First-principles data

| Formula | Space group | System | Theory | Remark | Result |
|---|---|---|---|---|---|
| HfO2 (amorphous, surface OH: 6.7 nm⁻²) | - | band of the antisymmetric deformation of CH3 bonded to Si (6 modes per cell) at the reacting site after the step O-H* + SiMe3(NMe2) → O-SiMe3* + HNMe2, 1.2 nm² per periodic cell | DFT-PBEsol | not checked against measurements; one small patch, and a learned potential made the glass; the product may have lower forms; rough, from few k-points | infrared intensity (per cell, summed over both in-plane directions) 11 km/mol |
| low quartz (O2Si) | - | sodium–gallium defect pair (Na_i–Ga_Si), charge +1, spin 1/2, about C1 symmetry, nucleus: Na with 6 O at 2.18 to 2.58 Å, part of the defect, 3.47 Å from the atom with the most spin | DFT-HSE06 | HSE06, which gave the structure, may spread the hole too far; the isotropic part lacks core polarization | principal ²³Na hyperfine value (smallest in size) -0.36 MHz; principal ²³Na hyperfine value (middle in size) -0.47 MHz; principal ²³Na hyperfine value (largest in size) 0.77 MHz |
| dissociation of adsorbed Ir(acac)(CO)2 into adsorbed Ir(acac)(CO) and CO on Ir(211) holding 5.5 H adatoms per nm² | - | 1.82 nm² cell, acac: acetylacetonate | harmonic transition-state theory on optB88-vdW//rev-vdW-DF2 | the same calculation in rev-vdW-DF2 missed its lab check on clean surfaces' barriers; may be too fast, as any rise to the separated fragments isn't counted | log10 of the reaction probability per collision from the gas (300 °C, if the layer doesn't block it) 0.0 |
| 21.7 O per nm² adsorbed on fully H-capped Ge(111) (one H on every topmost Ge) | - | 1.25 nm² slab cell | r2SCAN+rVV10 | a rebuilt layer, which a real surface needn't reach | number of broken back bonds in the cell 24 |
| HfO4Zr | Cmmm, No. 65 | cadmium on the zirconium site, Δμ_i = 0 for all elements, relative to the elemental phases | rev-vdW-DF2 with HSE06 band edges | not checked against measurements | formation energy with Fermi level in mid gap 7.42 eV; most stable charge with Fermi level in mid gap -2 e |
| H/Mo(110) at a coverage of 21.5 atoms/nm² | - | recoil ejection of Mo from the surface, Mo launched straight out along the surface normal, 10×Mo-Mo + 4×Mo-H bonds, 1.17 Å under the highest atom, A = 0.84 nm², T = 0 K | DFT-r2SCAN | this method missed its lab check on differences between elements' cohesive energies | frozen-atom removal energy (to take neutral Mo far away with every atom frozen) 9.28 eV |
| InGaZnO4 (amorphous) | - | In atom (neighbours O at 2.10, 2.16, 2.21 and 2.24 Å; H at 2.16 Å; nearest metal Zn at 2.79 Å; 1.94 Å from the defect) with the most spin in its sphere at an O vacancy holding one H (charge 0; as H on metal; the missing O was bonded to 3 In and 1 Zn; nearest metals Zn at 1.8 Å, In at 1.9 Å, In at 2.3 Å, In at 2.3 Å and Ga at 3.5 Å) | HSE06 on r2SCAN geometries | a learned potential made the glass; it may ionize in a larger cell; this form is never the stable one in HSE06 | net s spin on the atom (in its PAW sphere) 0.157 electrons; net p spin on the atom (in its PAW sphere) 0.073 electrons; net d spin on the atom (in its PAW sphere) 0.007 electrons |
| (100)-oriented silicon with 10.2 × 10¹⁴ chlorine atoms/cm² added to its bare p(2×2) asymmetric-dimer surface | - | one impact of a neutral 25 eV Xe atom, normal-incidence trajectory, lateral offset 1.55 Å from Cl (0.7 Å below top) and 1.81 Å from Cl (1.9 Å below top), T = 0 K | DFT-r2SCAN | not checked against measurements; one trajectory, not a mean | lasting energy change (of the relaxed slab and whatever left it, at rest, over the untouched slab and the free projectile) 3.05 eV |
| clean TiN(100) surface | - | S atom (in FS; bonded to F, and to 2 Ti of the surface) of reacted SF4 (split into FS (on Ti) and 3 × F (on Ti)), adsorbate coverage of 0.86 per nm² | PBEsol ΔSCF on r2SCAN+rVV10 geometries | not checked against measurements; other products may be lower | core-level S 2p3/2 binding-energy shift (relative to S bonded to 4 F in gaseous SF4, after adding the adsorbate-free surface's work function) -11.41 eV |
| β-Ga2O3 | - | gold on the gallium site, uncharged, at the octahedral gallium position | DFT-HSE06 | - | distance from Au to O (the 5th nearest O) 2.45 Å; stretching force constant between Au and O (the 5th nearest O) 2.6 eV/Å²; distance from Au to O (the 6th nearest O) 2.50 Å; stretching force constant between Au and O (the 6th nearest O) 2.6 eV/Å² |
| pristine InAs(110) | - | etch step PF3(g) → F (on 1 In) + PF2 (on 1 As) (PF3 breaking its P-F bond), A_cell = 1.57 nm² | HSE06-D3(BJ)//r2SCAN+rVV10 | not checked against measurements | adsorption energy before reaction (negative if bound) -0.48 eV; reaction energy (from the separated reactants to the product) 0.08 eV |
| the aqueous cleavage of the Mo-O bond of MoO2(OH)-OMoO2OH (a cluster model of MoO3) by HF | - | 6 further explicit waters, etchant at 1 mol/L, a path on which the metal first binds the new group | ωB97M-V/SMD//B3LYP-D4 | this method missed its lab check; the change with temperature is unreliable; the metal has fewer neighbors than in many solids, so may react far more easily than its film; the metal may hold too few waters; ωB97M-V's barriers on metals are below measured ones; forms with a further bridge, which can be much lower, were left out | Gibbs energy barrier at 80 °C (largest rise from the reactants or any minimum reached first) 52.0 kJ/mol; log10 of the Eyring rate per bond in s⁻¹ (80 °C, 1 mol/L of etchant) 5.2 |